Computed values

With scalar-relativistic Hartree-Fock, we obtain for an isolated pair of neutral Zr and Xe atoms (lowest electronic state found, head-on collision, by centre-of-mass energy) (remark: not checked against measurements) a r$_{min}$(E = 1000 eV) of 0.711 angstrom and a r$_{min}$(E = 3000 eV) of 0.505 angstrom.
With scalar-relativistic ωB97M-V, we obtain for the isolated neutral Mn–Br diatomic system (lowest electronic state found, head-on collision, by centre-of-mass energy) (remark: not checked against measurements) a r$_{min}$(E = 1000 eV) of 0.561 angstrom and a r$_{min}$(E = 3000 eV) of 0.390 angstrom.